Simulation summary

crystal; space group; system; functional; ionization potential [eV]
C12H16CaK2N12O16 (11-1) surface; C2/m, no. 12; terminated by H over O, from the bulk band edges; HSE06; 7.56